Simulation summary

crystal	space group	case	functional	remark	result
perovskite-type KNbO₃	-	single-domain R3m phase at 0 K, (111) thin film with -2% in-plane biaxial strain, axes apc ≤ bpc ≤ cpc, strain held fixed	r2SCAN+rVV10 with PBEsol's Born charges and ε∞	this method missed its lab check; the cell is polar, so this may be a frozen ferroelectric's response	large-signal εr (E ⊥ film plane, ±1 MV/cm) 39.4; out-of-plane induced polarization at 1 MV/cm (stiffer sense) 3.11 μC/cm2; stored energy density U (E = 1 MV/cm, out of plane, stiffer polarity) 1.55 J/cm³
HBr/Si(100) at a coverage of 3.4 HBr per nm² (starting from the clean p(2×2) buckled-dimer surface)	-	recoil ejection of SiBr from the surface, center-of-mass impulse on SiBr along the outward normal, with its Si atom 2.07 Å below the highest atom and 3 Si-Si bonds to the substrate, cell area 1.18 nm², T = 0 K	r2SCAN molecular dynamics	not checked against measurements	outward E_kin of SiBr after escape (estimate for 20.1 eV recoil) 9.73 eV; outward E_kin of SiBr after escape (estimate for 22.43 eV recoil) 12.87 eV
unbroken Si-O bond near the interface of monoclinic HfO₂(001) on top of amorphous SiO₂	-	0.6 Å into the amorphous SiO2 from interface 1, total charge 0, reaction: Si-O + HF → Si-F + H-O	r2SCAN+rVV10	one path at one site in one model; the bonds that change differ from those named; an end point may not be fully relaxed; the path dips below its end; not checked against measurements	reverse barrier 1.01 eV; reaction energy 0.59 eV
[Pd(C₂H₈N₂)(OH)(H₂O)]+ in water	-	square planar, singlet, ligand bound by 2 amine N; ligand, in any protonation state: ethylenediamine	ωB97M-V/SMD//B3LYP-D4 with no outer waters	-	E(HOMO) -9.549 eV; LUMO energy (may be a diffuse state) 0.464 eV; continuum solvation free energy ΔG_solv -317.2 kJ/mol; dipole moment about the center of mass 9.31 D
GB diffusion of N in the Σ5 (210)[001] symmetric tilt GB of fcc Ag	-	-	r2SCAN meta-GGA	this method missed its lab check	N_i migration barrier, [001] direction 0.29 eV; N_i migration barrier, [1-20] direction 0.38 eV
In₂O₃ (amorphous)	-	O atom (bonded to 3 In at 2.06 to 2.35 Å), undefected host, quenched structure no. 5	HSE06 on r2SCAN geometries	such values missed their lab check; a learned potential made the glass	¹⁷O quadrupole coupling constant (C_Q) 5.16 MHz
amorphous InZnO_x (In/Zn = 2/1)	-	O atom (neighbours In at 2.06 Å (which has 5 O), In at 2.12 Å (5 O), In at 2.20 Å (6 O); 2.85 Å from the defect) at interstitial H (charge -1; as H on metal; nearest metals In at 2.0 Å, In at 2.1 Å, In at 2.8 Å, In at 3.0 Å and Zn at 3.0 Å)	r2SCAN ΔSCF	not checked against measurements; a learned potential made the glass; usually not the lowest form at this charge; includes a lasting rearrangement of the glass; without the cell's charged background, about 0.2 eV higher per unit of positive charge	ΔEB(O 1s) with respect to the pristine-film O average -0.43 eV
Mo	#229	self-supporting film (orientation (111), thickness 1.18 nm), 13 atomic layers thick, top surface covered by an ordered chlorine overlayer at 5.8 atoms nm⁻², T = 300 K, current ∥ [10-1]	RPBE on rescaled r2SCAN geometries	not checked against measurements	ballistic-limit G/W 6.45 G₀/nm; area-specific ballistic conductance G_bal/A 0.420 ×10¹⁵ S/m²; specific ballistic conductance (G/A) divided by its bulk value 0.359; ratio of electrical conductivity to that of the bulk for a common constant relaxation time 0.112; ballistic conductance ratio G/G_clean (same crystallographic direction) 0.830
β-Si3N4(0001) with 6.0 NH2 and 6.0 NH per nm², then modified (added HF: 1.3 per nm²)	-	recoil ejection of HF from the surface, kick along the outward normal to the group HF as a whole, which has no covalent bonds to the surface and whose F lies 0.94 Å below the highest atom, 1.50 nm² cell at 0 K, one trajectory after a recoil of 1.511 eV	r2SCAN molecular dynamics	may be off, as the trajectory didn't conserve energy well	change in potential energy ΔU at t = 14.8 fs 0.20 eV; change in potential energy ΔU at t = 29.8 fs 0.43 eV; change in potential energy ΔU at t = 46.3 fs 0.61 eV; change in potential energy ΔU at t = 65.78 fs 0.81 eV; change in potential energy ΔU at t = 88.13 fs 0.91 eV; change in potential energy ΔU at t = 113.03 fs 0.94 eV
bare MgO(100)	-	one impact of a neutral 50 eV Ar atom, incident along the normal, on a line that passes 1.09 Å from O at the top and 1.11 Å from Mg at the top, slab at 0 K, depths below the host's highest atom, negative above it	r2SCAN molecular dynamics	the total energy wasn't well conserved; one trajectory, not a mean	change in potential energy ΔU at t = 23.1 fs 19.09 eV; change in potential energy ΔU at t = 32.2 fs 21.00 eV; change in potential energy ΔU at t = 125.9 fs 28.45 eV; change in potential energy ΔU at t = 169.5 fs 23.43 eV; change in potential energy ΔU at t = 202.3 fs 19.00 eV; change in potential energy ΔU at t = 234.2 fs 18.16 eV
amorphous oxide with a metal composition of In:Ga:Zn = 2:1:2	-	O atom (bonded to 2 In and 1 Ga; 3.53 Å from the defect) at an O vacancy (charge +2; the missing O was bonded to 1 In and 3 Zn; nearest metals Zn at 1.9 Å, Zn at 2.4 Å, Zn at 2.4 Å, In at 2.6 Å and Zn at 3.1 Å)	r2SCAN meta-GGA	such values missed their lab check; a learned potential made the glass	¹⁷O quadrupole coupling constant (C_Q) 5.21 MHz; EFG tensor asymmetry 0.56
solution-phase equilibrium [VOF(H₂O)₄]⁺ ⇄ [VOF(OH)(H₂O)₃] + H⁺ (solvent: water)	-	-	ωB97M-V/SMD//B3LYP-D4 with 12 explicit outer waters	this method missed its lab check; the method's mean absolute error on like measurements is 1.6 log units; a structure keeps a stray imaginary mode	pKa (25 °C) 5.8; standard-state reaction Gibbs free energy (25 °C) 32.9 kJ/mol
polar Pca2₁ phase of Hf₀.₅Zr₀.₅O₂ with 6.25 cat.% Ge and 6.25 cat.% Ti	-	zero external stress, single Hf₁₄Zr₁₄Ge₂Ti₂O₆₄ SQS cell, concerted ferroelectric switching via tetragonal geometry	r2SCAN+rVV10	-	V‡ per cation site 33.45 Å3; calculated Eg (at the transition state) 3.49 eV
OH-terminated α-cristobalite SiO₂(101) (4.9 single silanols/nm²)	-	etch step (*O)3SiF + HF(g) + NH3(g) → (*O)2SiF2 + *OH + NH3(g) (HF breaking the Si-O back bond, with NH3 as the proton's relay), simulation cell with a 1.63 nm² cross-section parallel to the surface	transition-state theory on ωB97M-V//r2SCAN+rVV10	r2SCAN+rVV10 missed its lab check on barriers; the products lie above the transition state	log10 k (k in s⁻¹) at 25 °C, starting from the adsorbed state -5.0; log10 k (k in s⁻¹) at 250 °C, starting from the adsorbed state 2.6; log10 k (k in s⁻¹) at 600 °C, starting from the adsorbed state 6.6
0°-aligned GaSe bilayer with one layer shifting laterally from AbbA BccB to AbbA CaaC registry	-	biaxial strain of +2%, stacking sequence read from the bottom up, capital letters denote anions	optB86b-vdW	not checked against measurements	in-plane lattice constant held at that of the equally strained single layer 3.849 Å; electrostatic potential step change (top − bottom, in vacuum) 42.6 mV; switchable out-of-plane polarization P_2D (half the absolute change in dipole per area) 0.188 pC/m; monolayer C11^2D 63.7 N/m; monolayer C12^2D 12.2 N/m
initially bare tetragonal SrTiO3(001), SrO-ended, after replacing 9.9 O per nm² by S	-	simulation cell with a 1.21 nm² cross-section parallel to the surface	r2SCAN+rVV10	from a provisional projection; the slab may be too thin; this coverage is unstable against its neighbours, or a lower structure was missed	ICOHP_avg,before of retained Sr–O back bonds for surface Sr that ends up bonded to 2 added S -0.54 eV; mean ICOHP of the intact Sr–O back bonds after modification, for surface Sr bonded to 2 added S -0.50 eV